First-principles data

Within DFT-r2SCAN, the Ta-Ir-Ga compound TaIrGa (P-62m) is found to have a quadrupole coupling size (Ga) of 25.0 MHz and a highest NQR line (Ga) of 12.7 MHz.

Na2FeGeS4 (I-4) was studied in DFT-HSE06, where its calculated band gap equals 2.80 eV.

Within DFT-r2SCAN, La2Cu6P5 (lanthanum copper phosphide) (I4/mmm) is found to have a mean Bader basin volume (La) of 21.0 Å³, a mean Bader basin volume (Cu) of 12.1 Å³ and a mean Bader basin volume (P) of 19.4 Å³.

BaCu2Si3 (Cmcm) was studied in DFT-r2SCAN, where its electrons per atom (filled shells, Ba 5p) equals 6.0, its band centre from the Fermi level (filled shells, Ba 5p) equals -12.86 eV, its electrons per atom (filled shells, Cu 3d) equals 9.7, its band centre from the Fermi level (filled shells, Cu 3d) equals -3.22 eV, its electrons per atom (filled shells, Si 3p) equals 3.2 and its band centre from the Fermi level (filled shells, Si 3p) equals -2.85 eV.

LiZrCoSn (F-43m) was studied in DFT-r2SCAN, where its nearest neighbours (Li–Sn) equals 2.71 Å and its nearest neighbours (Zr–Co) equals 2.71 Å.

K2Mn3(HPO3)4 (R-3m) was studied in r²SCAN+U, where its elastic constant (C11) equals 164 GPa, its elastic constant (C12) equals 70.3 GPa, its elastic constant (C13) equals 39.4 GPa, its elastic constant (C33) equals 77.0 GPa, its elastic constant (C44) equals 16.3 GPa and its elastic constant (C14) equals -0.7 GPa.

Sr3Ga4Sn2 (C2/m) was studied in DFT-r2SCAN, where its interband ε2 (3 eV) equals 15 and its interband ε2 (5 eV) equals 5.8.

Within DFT-r2SCAN, YPd7Au4 (P-1) is found to have a states at the Fermi level per eV per atom of its element (Y 4d) of 0.16, a states at the Fermi level per eV per atom of its element (Pd 4d) of 0.26 and a states at the Fermi level per eV per atom of its element (Au 5d) of 0.077.